bare TiN(100), reaction [C6H6N]* + TiI4 → I* + [C6H6N]TiI3* at a full inhibitor layer of aniline (bound by aniline → C6H6N* + ½ H2; 4.5 per nm²), 1.78 nm² cell, gas at 10 Pa / transition-state theory on optB88-vdW//r2SCAN+rVV10 (remark: not checked against measurements; a higher saddle may lie on the way; a product has no bond to the surface, and might desorb; from a constrained structure, not a true saddle; other bonds change too; the product can fall back, so it assumes a further step that takes 1 s; with estimated vibrations) / lg(r$_{net}$ / s⁻¹) per site, competing pathways excluded, T = 250 °C -18.4 / lg(r$_{net}$ / s⁻¹) per site, competing pathways excluded, T = 400 °C -14.8 / lg(r$_{net}$ / s⁻¹) per site, competing pathways excluded, T = 550 °C -14.3
clean Co(0001), reaction MoCl5 → MoCl5* (between the inhibitors) at a full inhibitor layer of ethanol (bound by EtOH → C2H5O* + ½ H2; 5.4 per nm²), at a gas pressure of 10 Pa, in a 1.47 nm² simulation cell / transition-state theory on rev-vdW-DF2//r2SCAN+rVV10 (remark: not checked against measurements; from a constrained structure, not a true saddle; the adsorbed precursor is ionized, so this holds only at about one per cell; the inhibitors move aside, over an unknown barrier; the product can fall back, so it assumes a further step that takes 1 s; the top may be a constrained point on the way into the layer; with estimated vibrations) / lg(r$_{net}$ / s⁻¹) per site, competing pathways excluded, T = 250 °C -4.2 / lg(r$_{net}$ / s⁻¹) per site, competing pathways excluded, T = 400 °C -6.1 / lg(r$_{net}$ / s⁻¹) per site, competing pathways excluded, T = 550 °C -7.5
a-HfO$_2$ with an OH site density of 6.7 sites/nm², reaction C3H4F3S* → C3H3F3 + S* + H* at a full inhibitor layer of CF3C2H4SH (bound by CF3C2H4SH + OH* → C3H4SF3* + H2O; 3.3 per nm²), slab cell with a surface area of 1.19 nm² / transition-state theory on optB88-vdW//r2SCAN+rVV10 (remark: r2SCAN+rVV10 missed its lab check on layers' densities and losses; one patch of a glass that a learned potential made; the loss may only thin the layer; with estimated vibrations) / lg(r$_{net}$ / s⁻¹) per site, competing pathways excluded, T = 150 °C -8.2 / lg(r$_{net}$ / s⁻¹) per site, competing pathways excluded, T = 250 °C -4.2 / lg(r$_{net}$ / s⁻¹) per site, competing pathways excluded, T = 350 °C -1.5 / lg(r$_{net}$ / s⁻¹) per site, competing pathways excluded, T = 450 °C 0.5
clean W(110), WF6 adsorbed on a full inhibitor layer of acetylacetone (enol) (bound by Hacac → C5H7O2* + ½ H2; 2.7 per nm²), less one molecule per cell,, slab cell with a surface area of 1.48 nm² / r2SCAN+rVV10 (remark: not checked against measurements) / adsorption energy of the intact molecule, negative when bound -2.59 eV
bare Cu(111), H2O adsorbed on a full inhibitor layer of butanoic acid (bound by nPrCOOH → C4H7O2* + ½ H2; 6.1 per nm²), 1.48 nm² cell, gas at 10 Pa / transition-state theory on rev-vdW-DF2//r2SCAN+rVV10 (remark: r2SCAN+rVV10 missed its lab check on layers' densities and losses; includes a rearrangement of the surface; may be too slow, as its settled product isn't used) / log10 of the equilibrium fractional coverage of the molecular (non-dissociated) precursor state at 250 °C, ignoring its reactions -7.2
amorphous WO$_3$ with 4.1 × 10¹⁴ OH/cm² (model of W native oxide), reaction O-H* + MoCl5 → O-MoCl4* + HCl at a full inhibitor layer of acetic acid (bound by AcOH + OH* → C2H3O2* + H2O; 3.4 per nm²), at a gas pressure of 10 Pa, in a 1.46 nm² simulation cell / transition-state theory on optB88-vdW//r2SCAN+rVV10 (remark: not checked against measurements; a product has no bond to the surface, and might desorb; a surface atom is drawn up, over an unknown barrier; an unconfirmed saddle; may be too low, as electrons probably enter the slab's coarsely sampled conduction band; one patch of a glass that a learned potential made; with estimated vibrations) / lg(r$_{net}$ / s⁻¹) per site, competing pathways excluded, T = 250 °C -6.1 / lg(r$_{net}$ / s⁻¹) per site, competing pathways excluded, T = 400 °C -4.8 / lg(r$_{net}$ / s⁻¹) per site, competing pathways excluded, T = 550 °C -3.9
0.50 ML O/Mo(110) in the (2×1) phase (3-fold hollow sites), bis(ethylcyclopentadienyl)ruthenium adsorbed on a full inhibitor layer of aniline (bound by aniline → C6H6N* + ½ H2; 3.9 per nm²), slab cell with a surface area of 1.82 nm² / rev-vdW-DF2//r2SCAN+rVV10 (remark: not checked against measurements) / adsorption energy of the intact molecule, negative when bound -0.60 eV
hydroxylated monoclinic ZrO2(-111), with 4.5 bridging OH per nm², reaction O-H* + HfCl4 → O-HfCl3* + HCl at a full inhibitor layer of acetic acid (bound by AcOH + OH* → C2H3O2* + H2O; 4.5 per nm²), less one molecule per cell,, 1.33 nm² cell / ωB97M-V//r2SCAN+rVV10 (remark: not checked against measurements) / transition-state level, with the zero of energy at the separated reactants -1.89 eV / E$_{TS}$ − E$_{IS}$, with the adsorbed state as initial state (IS) 0.71 eV / transition-state destabilization by the inhibitor (positive if raised), inhibited minus uninhibited surface at their respective best sites 0.52 eV / ΔE$_{rxn}$ (separated reactants → adsorbed products) -1.91 eV / reaction energy from the separated reactants to the separated products -1.22 eV
amorphous SiO2 with 4.1 OH per nm², reaction Mo(MeCp)(CO)2(NO) → Mo(MeCp)(CO)(NO)* + CO (Mo(MeCp)(CO)2(NO) = dicarbonyl(methylcyclopentadienyl)(nitrosyl)molybdenum) at a full inhibitor layer of bis(dimethylamino)dimethylsilane (bound by SiMe2(NMe2)2 + H* → SiC4H12N* + C2H7N; 2.1 per nm²), less one molecule per cell,, 1.45 nm² cell, gas at 10 Pa / transition-state theory on ωB97M-V//r2SCAN+rVV10 (remark: not checked against measurements; one patch of a glass that a learned potential made; the reference layer relaxed to a lower form; the slab has a lower form; with estimated vibrations) / log10 of the forward rate constant from the adsorbed state (s⁻¹) at 250 °C -4.9
H-terminated Si(110) (one H per top-layer Si atom), reaction GeCl4 → GeCl3* + Cl* (opening one of the surface's Si-Si bonds), at a gas pressure of 10 Pa, in a 1.25 nm² simulation cell / transition-state theory on optB88-vdW//r2SCAN+rVV10 (remark: r2SCAN+rVV10 missed its lab check on sticking probabilities; a lower path may exist; a structure isn't fully relaxed; with estimated vibrations) / lg(r$_{net}$ / s⁻¹) per site, competing pathways excluded, T = 150 °C -27.8 / lg(r$_{net}$ / s⁻¹) per site, competing pathways excluded, T = 250 °C -22.5 / lg(r$_{net}$ / s⁻¹) per site, competing pathways excluded, T = 350 °C -18.8 / lg(r$_{net}$ / s⁻¹) per site, competing pathways excluded, T = 450 °C -16.3
bare Ru(0001), reaction CCTBA → C12H9Co2O6* + H* (by C-H scission; CCTBA = dicobalt hexacarbonyl tert-butylacetylene) at a full inhibitor layer of (dimethylamino)trimethylsilane (bound by SiMe3(NMe2) → SiC5H14N* + ½ H2; 1.9 per nm²), 1.57 nm² cell / r2SCAN+rVV10 (remark: not checked against measurements; other bonds change too; the inhibitors move aside, over an unknown barrier) / ΔE$_{rxn}$ (separated reactants → adsorbed products) -3.30 eV
a-Al$_2$O$_3$ with an OH site density of 7.2 sites/nm², reaction MoF6 → MoF5* + F* at a full inhibitor layer of (dimethylamino)trimethylsilane (bound by SiMe3(NMe2) + H* → SiC3H9* + C2H7N; 2.7 per nm²), slab cell with a surface area of 1.11 nm² / optB88-vdW//r2SCAN+rVV10 (remark: not checked against measurements; one patch of a glass that a learned potential made; the slab has a lower form) / transition-state destabilization by the inhibitor (positive if raised), inhibited minus uninhibited surface at their respective best sites 2.49 eV